First-principles data

r2SCAN gives interstitial N (N_i) diffusion in vanadium disilicide [P6222, No. 180] ((001) in-plane diffusion, highest-lying saddle configuration, nitrogen neighboured by 3 Si and 2 V) (remark: rough, from a coarse k-mesh) a relaxation volume of 10.4 Å3.

HSE06-D3(BJ)//r2SCAN+rVV10 gives the reaction O-Y(C5H5)2* + H2O → O-Y(C5H5)(OH)* + CpH (co-reactant's ligand exchange; following O-H* + YCp3 → O-Y(C5H5)2* + CpH; the grafted Y is bonded to one O and one OH of the surface) on α-cristobalite SiO2(101) with 4.9 single silanols per nm² (1.63 nm² cell) (remark: not checked against measurements; includes a rearrangement of the surface) an E_ads before reaction (negative = bound) of -1.03 eV.

r2SCAN on HSE06 geometries gives W on a lattice site in carbon [Fd-3m, No. 227] (charge -1, spin 1/2, about D2d symmetry, nucleus: C with 4 C at 1.50 to 1.56 Å, 2.58 Å from the atom with the most spin, mean of 4 alike) a net spin within the atom's Voronoi cell of 0.025 electrons.

ωB97M-V//ωB97X-D3(BJ) predicts that the protonolysis reaction Ti(NH2)Br3(g) + NH3(g) → Ti(NH2)2Br2(g) + HBr(g) (remark: this method missed its lab check on activation energies; the saddle lies below the separated products) has a H(TS) − H(separated reactants) at 298 K on the singlet (S = 0) surface of 50.6 kJ mol⁻¹.

PBEsol predicts that a TiO2/SnO2 superlattice (rutile phase, (101) stacking) (1 cation layers alternating with 3, unstressed Pc phase, parent rutile axes) (remark: not checked against measurements) has a lattice constant a of 4.724 Å, a unit-cell dimension b of 4.732 Å, a unit-cell edge length c of 3.153 Å, a volume per f.u. of 35.24 Å3 and a largest deviation of α, β or γ from 90° of 0.1 degrees.

r2SCAN ΔSCF on r2SCAN+rVV10 geometries gives a C atom (in C8H20N2OTa; bonded to 3 H and C; one of 5 alike) of the adsorbed product of the step O-Ta(NtBu)(NEt2)2* + H2O → O-Ta(NtBu)(NEt2)(OH)* + HNEt2 (earlier: Ta(NtBu)(NEt2)3 binds at O-H and loses NEt2 as HNEt2) on hydroxylated (0001) surface of hexagonal La2O3 with 10.0 OH groups per nm² (adsorbate coverage of 0.83 per nm²) (remark: not checked against measurements; one of several forms of this termination; the surface is metastable, as it has a lower form; the product may have lower forms) an initial-state part of the C 1s shift (relative to C bonded to 3 H and C in gaseous Ta(NtBu)(NEt2)3, C-C 1.53 Å) of -0.43 eV.

ωB97M-V/SMD//B3LYP-D4 predicts that the first transition state for Si–O bond cleavage in Si(OH)F2-OSiH3 (SiO2 cluster model) by HF in water (1 further explicit water, etchant at 1 mol/L, associative path; at this point: Si-F forms and H transfer) has a WBI of the Si–O bond to the leaving group of 0.73, a charge of the central Si in Knizia's intrinsic atomic orbital scheme of 2.02 e, a partial charge on the leaving oxygen from intrinsic atomic orbital analysis of -1.02 e and a Wiberg bond index of the forming Si–F bond of 0.25.

r2SCAN+rVV10 on rescaled r2SCAN geometries predicts that Br in an interstitial position in iridium monosilicide [Pnma, No. 62] (Br on the Si site with the host atom pushed off it, p(HBr) = p(H2) = 1 bar, assuming no compound formation) (remark: not checked against measurements; the lowest interstitial has a host atom off its site, which may take a high barrier to reach; the small cell strains the interstitial, raising its energy) has a log10 of the bromine solubility (atoms per host atom) at 100 °C of -89.9, a log10 of the bromine solubility (atoms per host atom) at 400 °C of -51.9 and a log10 of the bromine solubility (atoms per host atom) at 800 °C of -34.2.

r2SCAN+rVV10//rev-vdW-DF2 predicts that Hf(CH3O)(CH3)(ads) → Hf(CH3)(ads) + CH3O(ads) on mixed-terminated (Hf/N) HfN(100) (remark: this method puts whole depositions too far uphill) has a reaction energy for separately adsorbed reactants and products of 1.06 eV.

optB88-vdW//rev-vdW-DF2 predicts that the reaction CH3OH* → CH3O* + H* on Mo(110) precovered with 2.9 (CH3)3CN per nm² (1.75 nm² cell) (remark: the same calculation in rev-vdW-DF2 missed its lab check on clean surfaces' barriers; the clean surface's cell may differ in width) has a transition-state energy relative to that on the clean surface, both referenced to the gas phase of 0.28 eV.

r2SCAN+rVV10//rev-vdW-DF2 predicts that the reaction 65/3 CuAl2(s) + Cu(hfac)(cod)(g) → 2/3 Al2O3(s) + 13/3 Al4C3(s) + 2 AlF3(s) + 68/3 CuAl(s) + 13/2 H2(g) (cod: 1,5-cyclooctadiene, hfac: hexafluoroacetylacetonate) (remark: this method missed its lab check, putting depositions too far uphill) has a reaction energy without zero-point or thermal corrections of -32.72 eV, a thermodynamic driving force as ΔG of reaction at 200 °C, each gas at 1 bar of -35.60 eV, a thermodynamic driving force as ΔG of reaction at 300 °C, each gas at 1 bar of -35.84 eV and a thermodynamic driving force as ΔG of reaction at 400 °C, each gas at 1 bar of -36.08 eV.

r2SCAN-D4/SMD//B3LYP-D4 gives solution-phase oxidation of the Si-Si linkage of SiF3-SiF3 (a molecular cluster representing silicon) by HO2⁻ in water (3 extra explicit H2O, [etchant] = 1 M, multistep oxidation, not the lowest path found) (remark: this method missed its lab check) an effective activation Gibbs energy at 25 °C (maximum rise above the lowest preceding minimum, reactants included) of 20.1 kJ mol⁻¹.

harmonic transition-state theory on RPBE//rev-vdW-DF2 gives the reaction H2O* → OH* + H* on Ir(211) precovered with 14.6 F per nm² (1.09 nm² cell) (remark: the layer rearranges into a lower form than its reference; the layer rearranges into a higher form than its reference, and a lower one may exist; the layer has a lower arrangement that the search missed; the barrier may be too high, as the path starts above the reactants' lowest state) a log10 kb (s⁻¹ per site, unit coverages) at 300 °C of 6.8.

ωB97M-V//r2SCAN+rVV10 gives WCl5 adsorbed on bare InP(110) (coverage 0.68 per nm², intact) (remark: the same calculation in r2SCAN+rVV10 missed its lab check) an adsorption energy, defined as E(adsorbate/surface) − E(surface) − E(free adsorbate) of -2.07 eV.

rev-vdW-DF2 predicts that the loss of one O atom from adsorbed CO2 to the Al/Ru-terminated RuAl(110) surface, leaving CO* and O* has a breaking O-C bond distance at the TS of 1.62 Å, a magnitude of the TS imaginary frequency with the slab atoms held fixed of 355 cm⁻¹, a net QTAIM charge on the adsorbate in the transition state of -1.15 e and a change in forward activation energy on including zero-point energy of -0.04 eV.

r2SCAN+rVV10 predicts that a T-phase (P42/nmc) Hf0.5Zr0.5O2 (001) film with 2 layers of metal ions and vacuum on both sides (indices in the a, b, c = 3.6, 3.6, 5.2 Å setting, Hf/Zr alternating plane by plane, after adsorption of 2 H2O per side per 26 Å² cell) (remark: not checked against measurements; it may have no barrier to the lower form; sensitive to the arrangement of H; only metastable) has a mean nearest-neighbor cation–anion distance in cation layer 1 from the face with higher E_vac of 2.180 Å and a mean nearest-neighbor cation–anion distance in cation layer 2 from the face with higher E_vac of 2.162 Å.

transition-state theory on PBEsol predicts that a single Pd adatom at a close-packed step of Ta(110) (remark: the same calculation in r2SCAN+rVV10 missed its lab check on barriers) has a step-edge diffusion hop rate per path along the lower side of the step at 25 °C of 4800 s⁻¹, a step-edge diffusion hop rate per path along the lower side of the step at 100 °C of 260000 s⁻¹, a step-edge diffusion hop rate per path along the lower side of the step at 250 °C of 2.5e+07 s⁻¹ and a step-edge diffusion hop rate per path along the lower side of the step at 400 °C of 3.1e+08 s⁻¹.

r2SCAN+rVV10 with HSE06 band edges predicts that Zr on Ga's site in GaAlSb2 [P-4m2] (an ordered alloy, with the pure elements as reservoirs) (remark: not checked against measurements) has a formation energy ΔEf with the Fermi level at the center of the bandgap of 1.03 eV and a ground-state defect charge for EF − EV = Eg/2 of 1 e.

RPBE predicts that a single Cl adatom on Ni(100) has an adatom–Ni bond length (shortest) at the most stable site of 2.41 Å, an adatom height at the lowest-energy site, relative to the outermost atom of the clean surface of 1.62 Å, a Bader charge in the most favourable adsorption site of -0.52 e and an absolute value of the Hirshfeld-projected spin moment on the adatom, most stable site of 0.07 μ_B.

ωB97M-V//ωB97X-D3(BJ) gives the gas-phase dissociation IrCp(vtms)(CO)⁺ → IrCp(CO)⁺ + SiMe3(vinyl) (vtms: vinyltrimethylsilane) (remark: not checked against measurements) a reaction energy for dissociation at 0 K of 2.70 eV.

PBEsol ΔSCF on HSE06 geometries predicts that an O atom (bonded to 3 Al at 1.70 to 1.93 Å; 5.0 Å from the defect's centre; 5.2 Å into the amorphous Al2O3 from the interface) at an O vacancy (charge 0; 0.8 Å into the amorphous Al2O3 from the interface) in a stack of Al2O3 on the cation-terminated (001) face of In0.5Ga0.5As (remark: atoms' shifts narrowly missed their lab check; one small model of the interface; the alloy is an ordered stand-in; atoms move off their sites) has an O 1s BE shift vs. the same atom without the defect of -0.07 eV, an O 1s ΔBE, initial-state part (with defect minus without, same atom) of -0.04 eV and a screening part of the defect-induced O 1s core-level shift (same atom, with vs. without the defect) of -0.03 eV.

HISS predicts that C_O with added H near the a-HfO2/a-InGaZnO4 interface (6.7 Å deep in a-InGaZnO4, measured from interface 1) (remark: one site in one model; includes a wider rearrangement of the stack; the passivant doesn't stay bonded at the defect; an unsure charge correction; its depth differs with its charge; not checked against measurements) has a binding energy of H relative to a free H atom (positive if bound), charge state +4 before and after binding of 2.17 eV.

r2SCAN+rVV10 gives lone niobium adatom on suspended monolayer 1H-MoSe2 with one Mo vacancy and its entire first Se coordination shell of six atoms also vacant (adatom at its adsorption site, supercell with 74 sheet atoms) a highest occupied molecular orbital (HOMO) energy with respect to the vacuum on the atom's side of the sheet of -5.36 eV and a lowest unoccupied eigenvalue aligned to the electrostatic vacuum potential on the atom's side of -5.25 eV.

r2SCAN predicts that V_Ge near the SiO2/Ge(001) interface (3.4 Å into the Ge from interface 1, at a site bonded to 4 Ge) (remark: one site in one model; not converged with the cell's size; the same calculation in HSE06 missed its lab check) has a U_eff (q = -2) of 0.59 eV and a U_eff (q = -3) of 0.24 eV.

LAK on r2SCAN geometries predicts that a Ga atom (bonded to 4 O; 3.22 Å from the defect) at interstitial H (charge +1; as a hydroxyl; nearest metals Zn at 2.3 Å, Zn at 2.4 Å, Ga at 2.6 Å, Zn at 2.7 Å and Zn at 3.1 Å) in amorphous gallium zinc oxide with an atomic Ga:Zn ratio of 1:2 (remark: such values missed their lab check; a learned potential made the glass; includes a lasting rearrangement of the glass; the sign means little, as η is near 1) has a C_Q(⁷¹Ga) of -25.4 MHz.

r2SCAN predicts that a single La impurity atom in densified SiO2 glass (most stable site in each amorphous cell, cell-averaged) (remark: not checked against measurements; the glass is a bond-switching model) has a (3+/+) level relative to the valence band maximum of 2.63 eV and a (+/0) level relative to the valence band maximum of 5.08 eV.

optB88-vdW//rev-vdW-DF2 gives the TiCl4* → TiCl3* + Cl* step on Al-terminated Al3Ti(110) at a CH3CH(CH2)CH3 precoverage of 3.6 nm⁻² (surface cell area 1.4 nm²) (remark: the same calculation in rev-vdW-DF2 missed its lab check on clean surfaces' barriers; the layer rearranges into a higher form than its reference, and a lower one may exist; getting through the layer probably has a higher barrier) a barrier height from the adsorbed reactant to the transition state of 1.08 eV and an apparent activation barrier, referenced to the gas-phase reactant of 0.26 eV.

HSE06 gives an Ir atom occupying a Ga lattice site in gallium(III) antimonide (remark: an unsure finite-size correction; spin-orbit coupling matters here, and is left out; less sure for a partly filled d or f shell; a charge may not be stable) a (+/0) level relative to the valence band maximum of 0.08 eV and a donor ionization energy (+/0) of 0.80 eV.

HISS gives interstitial H in ZrSiO4 [I41/amd] (net spin 1 μB at charge 0 and 0 μB at charge -1, in a metastable form at charge 0) (remark: one charge is never the lowest (negative U); one vibration describes it poorly; such barriers missed their lab check, and real ones can be far lower) a classical electron-capture energy barrier from the crossing of the configuration-coordinate curves, initial charge 0 of 0.03 eV, an activation barrier for capture of an electron at charge 0, Marcus model of 0.07 eV, a classical thermal barrier for hole capture from the 1D configuration-coordinate model, starting charge state -1 of 0.92 eV and a Marcus barrier for hole capture in charge state -1 of 0.25 eV.

r2SCAN+rVV10 on rev-vdW-DF2 geometries gives an ordered monolayer of the phosphonic acid C18H39O3P (R-PO(OH)2 → RPO3* + H2, R = octadecyl) on pristine Ru(0001) (grafting density 4.54 molecules/nm², 2 per simulation cell) (remark: this kind of calculation missed its lab check; such changes were mostly too negative) a work function shift relative to the uncoated surface of -1.08 eV.

RPBE gives Zn substituting for Rh at the Σ5 (310)[001] symmetric tilt grain boundary in RhAl with the CsCl structure (0.84 nm² per solute atom) (remark: not checked against measurements) an E_seg at the most stable segregation site, relative to a substitutional site in bulk RhAl (negative if bound) of -1.51 eV.

LAK on r2SCAN geometries gives an O atom (bonded to 1 In and 3 Zn; 3.17 Å from the defect) at an O vacancy holding one H (charge -1; as H on metal; the missing O was bonded to 4 Zn; nearest metals Zn at 1.9 Å, Zn at 1.9 Å, Zn at 2.0 Å, Zn at 2.5 Å and In at 3.0 Å) in amorphous indium zinc oxide with an atomic In:Zn ratio of 1:5 (remark: such values missed their lab check; a learned potential made the glass; it may ionize in a larger cell; metals trap two of the electrons, and in HSE06 such forms are almost never as stable as charge +1) a ¹⁷O quadrupole coupling C_Q (eQV_zz/h) of 2.37 MHz.